Computed values

With HSE06, we obtain for a Si dangling bond (backed by three O) with added Cl near the interface of SiO2 on Si(110) (4.3 Å into the amorphous SiO2 from interface 2) (remark: one site in one model; shallow levels aren't counted; a lower structure may be missing) a stable charge across the gap of Si of 0.00 e.